Simulation summary

| Compound | Symmetry | System | Theory | Work function [eV] |
|---|---|---|---|---|
| Mn2Fe2PS3 | Amm2, No. 38 | (013) face | DFT-r2SCAN | 5.11 |
| Y2BiTe4 | Imma, No. 74 | (031) face | r2SCAN+rVV10 | 4.50 |
| Ni2BeAl | Fm-3m | (331) surface, no spin | DFT-r2SCAN | 4.75 |
| FeZn3 | P63/mmc | (21-30) surface | DFT-r2SCAN | 4.40 |